Q: What does PW91 give for InCrCN (space group No. 123) (on the lattice of InTiCN)?
A: The D(E) averaged from about 0.2 eV below to about 0.2 eV above EF is 0.498 states/eV per atom, the mean magnitude of the group velocity on the Fermi surface is 3.767 10⁵ m/s, the spin polarization near EF is 64.19 % and the maximum site-projected spin moment is 2.722 Bohr magnetons.